Calculated properties

We ran a mean-field microkinetic model on optB88-vdW//rev-vdW-DF2 (worse than guessing on published processes) on thermal ALD of CuAl on Al/Cu-terminated η2-CuAl(001) (axes b < c < a) from Cu(hfac)2, then Al(CH3)3, then H2 (doses: 10 Pa for 2 s then 100 Pa for 10 s then 100 Pa for 10 s, with 5 s purges, hfac: hexafluoroacetylacetonate) (remark: this model missed its lab check; the precursor already loosens a ligand as it lands; the model has no sink for the precursor's carbon, so any that stays limits growth; saturation is unsure, as dense layers rebuild the surface; no growth of CuAl, with solid Al2O3 favoured; that may be false, as this functional puts deposition too far uphill) and found that its net Al gain per ALD cycle at a substrate temperature of 100 °C is 0.00 atoms/nm², its net Cu gain per ALD cycle at a substrate temperature of 100 °C is 0.00 atoms/nm², its net Al gain per ALD cycle at a substrate temperature of 300 °C is 0.0082 atoms/nm² and its net Cu gain per ALD cycle at a substrate temperature of 300 °C is 0.00 atoms/nm².
We ran a mean-field microkinetic model on RPBE//rev-vdW-DF2 (worse than guessing on published processes) on thermal ALD of NiAl on Al-terminated NiAl(100) from Ni(dmap)2, then Al(CH3)3 (doses: 10 Pa for 2 s then 100 Pa for 10 s, with 5 s purges, dmap: 1-dimethylamino-2-propoxide) (remark: this model missed its lab check; growth from the precursor alone may be false; the precursor already loosens a ligand as it lands; the model has no sink for the precursor's carbon, so any that stays limits growth; saturation is unsure, as dense layers rebuild the surface; unlimited, CVD-like growth from an endless supply of gas, off the film's composition, with solid C favoured; the precursor alone deposits more if its residues can form a compound) and found that its net Al gain per ALD cycle at a substrate temperature of 400 °C is 380 atoms/nm² and its net Ni gain per ALD cycle at a substrate temperature of 400 °C is 11000 atoms/nm².
We ran a mean-field microkinetic model on r²SCAN+rVV10//rev-vdW-DF2 (worse than guessing on published processes) on thermal ALD of RuAl on Al/Ru-terminated RuAl(110) from Ru(chd)(CO)3, then AlH(CH3)2 (doses: 10 Pa for 2 s then 100 Pa for 10 s, with 5 s purges, chd: 1,3-cyclohexadiene) (remark: this model missed its lab check; growth from the precursor alone may be false; the model has no sink for the precursor's carbon, so any that stays limits growth; the slab's lower magnetic state isn't used; no growth of RuAl, with solid C favoured; that may be false, as this functional puts deposition too far uphill) and found that its net Al gain per ALD cycle at a substrate temperature of 100 °C is 0.00 atoms/nm², its net Ru gain per ALD cycle at a substrate temperature of 100 °C is 0.00 atoms/nm², its net Al gain per ALD cycle at a substrate temperature of 300 °C is 0.00 atoms/nm², its net Ru gain per ALD cycle at a substrate temperature of 300 °C is 0.00 atoms/nm², its net Al gain per ALD cycle at a substrate temperature of 400 °C is 0.010 atoms/nm² and its net Ru gain per ALD cycle at a substrate temperature of 400 °C is 0.00 atoms/nm².
We ran a mean-field microkinetic model on RPBE//rev-vdW-DF2 (worse than guessing on published processes) on the NiCp2/AlH(CH3)2 thermal ALD process for Ni2Al3 on Al-terminated Ni2Al3(10-11) (doses: 10 Pa for 2 s then 100 Pa for 10 s, with 5 s purges) (remark: this model missed its lab check; the model has no sink for the precursor's carbon, so any that stays limits growth; the cycles deposit an excess of the co-reactant's metal, with solid Al4C3 favoured; the co-reactant alone keeps depositing its own metal; not yet steady) and found that its net Al gain per ALD cycle at a substrate temperature of 200 °C is 23000 atoms/nm² and its net Ni gain per ALD cycle at a substrate temperature of 200 °C is 0.00 atoms/nm².